Within DFT-r2SCAN, CoAuGe2 [R-3m] is found to have a Co 3d PDOS per atom integrated over occupied states of 7.9, a Co 3d-band center vs. E$_{F}$ (occupied states) of -2.21 eV, an Au 5d PDOS per atom integrated over occupied states of 9.6, an Au 5d-band center vs. E$_{F}$ (occupied states) of -4.34 eV, a Ge 4s PDOS per atom integrated over occupied states of 1.6 and a Ge 4s-band center vs. E$_{F}$ (occupied states) of -8.51 eV.
triclinic Hg$_{3}$Sb$_{2}$At$_{2}$ [P-1] was studied in r2SCAN+rVV10, where its At 6p PDOS per atom integrated over occupied states equals 5.5 and its centroid of the occupied At 6p PDOS (E$_{VBM}$ = 0) equals -2.38 eV.
rhombohedral InAu$_{4}$Y$_{2}$Ca [R-3m] was studied in DFT-r2SCAN, where its In 5p PDOS per atom integrated over occupied states equals 2.6 and its In 5p-band center vs. E$_{F}$ (occupied states) equals -2.83 eV.
Within r2SCAN+rVV10, tetragonal Rb$_{3}$AsCl$_{7}$ [P4/mbm] is found to have a Rb 4p PDOS per atom integrated over occupied states of 6.0, a centroid of the occupied Rb 4p PDOS (E$_{VBM}$ = 0) of -9.47 eV, an As 4s PDOS per atom integrated over occupied states of 1.7, a centroid of the occupied As 4s PDOS (E$_{VBM}$ = 0) of -10.85 eV, an As 4p PDOS per atom integrated over occupied states of 2.3 and a Cl 3p PDOS per atom integrated over occupied states of 5.5.
Within DFT-r2SCAN, orthorhombic Fe$_{2}$La$_{2}$S$_{5}$ [Cmc2$_{1}$] is found to have a La 5d PDOS per atom integrated over occupied states of 1.8, a La 4f PDOS per atom integrated over occupied states of 0.2, a centroid of the occupied La 4f PDOS (E$_{VBM}$ = 0) of -2.35 eV, a Fe 3d PDOS per atom integrated over occupied states of 6.4, a centroid of the occupied Fe 3d PDOS (E$_{VBM}$ = 0) of -3.39 eV and a S 3p PDOS per atom integrated over occupied states of 4.8.
tetragonal Sn$_{4}$Ir$_{3}$NiBa$_{2}$ [P-4m2] was studied in DFT-r2SCAN, where its Ba 5p PDOS per atom integrated over occupied states equals 6.0, its Ba 5p-band center vs. E$_{F}$ (occupied states) equals -13.25 eV, its Ni 3d PDOS per atom integrated over occupied states equals 9.0, its Ni 3d-band center vs. E$_{F}$ (occupied states) equals -1.54 eV, its Ir 5d PDOS per atom integrated over occupied states equals 8.3 and its Ir 5d-band center vs. E$_{F}$ (occupied states) equals -2.33 eV.
tetragonal InAu$_{2}$Tm$_{2}$ [P4/mbm] was studied in DFT-r2SCAN, where its In 5p PDOS per atom integrated over occupied states equals 2.4 and its In 5p-band center vs. E$_{F}$ (occupied states) equals -2.48 eV.
triclinic C$_{9}$H$_{17}$NO$_{3}$ [P-1] was studied in r2SCAN+rVV10, where its C 2p PDOS per atom integrated over occupied states equals 2.8, its centroid of the occupied C 2p PDOS (E$_{VBM}$ = 0) equals -4.52 eV, its H 1s PDOS per atom integrated over occupied states equals 0.7, its centroid of the occupied H 1s PDOS (E$_{VBM}$ = 0) equals -4.79 eV, its O 2p PDOS per atom integrated over occupied states equals 4.8 and its centroid of the occupied O 2p PDOS (E$_{VBM}$ = 0) equals -3.10 eV.
Rh5Ir2Pt [I4/mmm] was studied in DFT-r2SCAN, where its Rh 4d PDOS per atom integrated over occupied states equals 8.2, its Rh 4d-band center vs. E$_{F}$ (occupied states) equals -3.13 eV, its Ir 5d PDOS per atom integrated over occupied states equals 7.8, its Ir 5d-band center vs. E$_{F}$ (occupied states) equals -3.90 eV, its Pt 5d PDOS per atom integrated over occupied states equals 8.8 and its Pt 5d-band center vs. E$_{F}$ (occupied states) equals -3.87 eV.
monoclinic BiInPd$_{6}$Ba$_{2}$ [C2/m] was studied in DFT-r2SCAN, where its Ba 5p PDOS per atom integrated over occupied states equals 6.0, its Ba 5p-band center vs. E$_{F}$ (occupied states) equals -13.70 eV, its Pd 4d PDOS per atom integrated over occupied states equals 9.5, its Pd 4d-band center vs. E$_{F}$ (occupied states) equals -2.61 eV, its In 5s PDOS per atom integrated over occupied states equals 1.3 and its In 5s-band center vs. E$_{F}$ (occupied states) equals -6.01 eV.
orthorhombic CsNa$_{2}$Gd$_{2}$BO$_{11}$P$_{2}$ [Cmcm] was studied in DFT-r2SCAN, where its B 2p PDOS per atom integrated over occupied states equals 1.0, its centroid of the occupied B 2p PDOS (E$_{VBM}$ = 0) equals -3.85 eV, its P 3p PDOS per atom integrated over occupied states equals 1.0, its centroid of the occupied P 3p PDOS (E$_{VBM}$ = 0) equals -4.69 eV, its O 2p PDOS per atom integrated over occupied states equals 5.0 and its centroid of the occupied O 2p PDOS (E$_{VBM}$ = 0) equals -2.31 eV.
rhombohedral Co$_{8}$TiSc$_{3}$ [R3m] was studied in DFT-r2SCAN, where its Sc 3d PDOS per atom integrated over occupied states equals 2.0, its Sc 3d-band center vs. E$_{F}$ (occupied states) equals -2.29 eV, its Ti 3d PDOS per atom integrated over occupied states equals 2.9, its Ti 3d-band center vs. E$_{F}$ (occupied states) equals -2.09 eV, its Co 3d PDOS per atom integrated over occupied states equals 7.8 and its Co 3d-band center vs. E$_{F}$ (occupied states) equals -2.53 eV.
monoclinic AlCs$_{3}$Ge$_{2}$O$_{7}$ [C2/c] was studied in DFT-r2SCAN, where its Ge 4p PDOS per atom integrated over occupied states equals 1.0, its centroid of the occupied Ge 4p PDOS (E$_{VBM}$ = 0) equals -3.74 eV, its O 2p PDOS per atom integrated over occupied states equals 5.1 and its centroid of the occupied O 2p PDOS (E$_{VBM}$ = 0) equals -1.91 eV.
rhombohedral NiSO$_{3}$·6H$_{2}$O [R3] was studied in r2SCAN+U+rVV10, where its O 2p PDOS per atom integrated over occupied states equals 5.0 and its centroid of the occupied O 2p PDOS (E$_{VBM}$ = 0) equals -4.10 eV.
tetragonal Ga$_{6}$AuAc [P4/mmm] was studied in DFT-r2SCAN, where its Ga 4s PDOS per atom integrated over occupied states equals 1.1, its Ga 4s-band center vs. E$_{F}$ (occupied states) equals -6.72 eV, its Ga 4p PDOS per atom integrated over occupied states equals 2.1 and its Ga 4p-band center vs. E$_{F}$ (occupied states) equals -3.80 eV.
cubic AuAgCu$_{2}$ [Fm-3m] was studied in DFT-r2SCAN, where its Cu 3d PDOS per atom integrated over occupied states equals 9.8, its Cu 3d-band center vs. E$_{F}$ (occupied states) equals -2.52 eV, its Ag 4d PDOS per atom integrated over occupied states equals 9.9, its Ag 4d-band center vs. E$_{F}$ (occupied states) equals -5.06 eV, its Au 5d PDOS per atom integrated over occupied states equals 9.8 and its Au 5d-band center vs. E$_{F}$ (occupied states) equals -4.86 eV.